According to r²SCAN molecular dynamics, a primary knock-on selenium atom in WSe2 (2H stacking, PKA with 3 bonded W, 150-atom cell, 0 K, lattice from r2SCAN+rVV10, launched along [0.8 -1 0.2 -0.14] (60° from a bonded neighbour), path 1.5 Å from the Se atom 3.0 Å in front) (remark: not checked against measurements; may be off, as a trajectory didn't conserve energy well) has a threshold displacement energy (for any lasting damage) of 15.0 eV and a threshold displacement energy (for a Frenkel pair, not necessarily of the struck atom) of 15.0 eV.